compound & symmetry & case & functional & remark & result \\
\hline
Ta$_{2}$C & P-3m1 & aluminum diffusing by the vacancy mechanism, Ta sublattice, paired with V_Ta, rich limits at the elemental references or the onset of spontaneous vacancy formation, other compounds not considered & optB86b-vdW on r2SCAN geometries & the same calculation in r2SCAN missed its lab check; diffusion in real samples may be far faster & E$_{a}$ for diffusion, equilibrium c$_{v}$, Ta-rich 8.20 eV; E$_{a}$ for diffusion, equilibrium c$_{v}$, C-rich 7.20 eV \\
NiAl & Pm-3m & germanium diffusing by the vacancy mechanism, Al sublattice, paired with V_Al, rich limits at the elemental references or the onset of spontaneous vacancy formation, other compounds not considered & RPBE on r2SCAN geometries & the same calculation in r2SCAN missed its lab check; an upper bound; diffusion in real samples may be far faster & E$_{a}$ for diffusion, equilibrium c$_{v}$, Ni-rich 2.34 eV; E$_{a}$ for diffusion, equilibrium c$_{v}$, Al-rich 3.39 eV \\
RuAl & Pm-3m & silicon diffusing by the vacancy mechanism, Al sublattice, paired with V_Al, rich limits at the elemental references or the onset of spontaneous vacancy formation, other compounds not considered & PBEsol on r2SCAN geometries & the same calculation in r2SCAN missed its lab check; a structure wasn't relaxed in its final electronic state; an upper bound; the vacancy wasn't relaxed in its final electronic state; diffusion in real samples may be far faster & E$_{a}$ for diffusion, equilibrium c$_{v}$, Ru-rich 5.68 eV; E$_{a}$ for diffusion, equilibrium c$_{v}$, Al-rich 6.93 eV \\
Re & P63/mmc & Al migration by the vacancy mechanism, on Re's site, paired with a vacancy of Re & r2SCAN & this method missed its lab check on differences between solutes & diffusion activation energy at the equilibrium vacancy concentration 4.79 eV; Q at fixed vacancy concentration 1.54 eV \\